Calculated properties

polar orthorhombic (Pca21) HfO2 with Gd on 12.5% of the cation sites and compensating vacancies on 3.12% of the O sites, stress-free, one quasi-random Hf28Gd4O62 cell by GGA-PBEsol -> one third of the trace of the static dielectric tensor at fixed strain 23.7, static dielectric constant along the long a axis at fixed strain 20.6, b-axis static k value at fixed strain 24.1, clamped static relative permittivity along the polar axis c 26.3
Cu(111) (clean surface), reaction NMe3 → C3H8N* + H* (by C-H scission; NMe3 = trimethylamine), 0.88 nm² cell by rev-vdW-DF2//r2SCAN+rVV10 (remark: not checked against measurements) -> reaction energy from the separated reactants to the adsorbed products, with the surface annealed 0.06 eV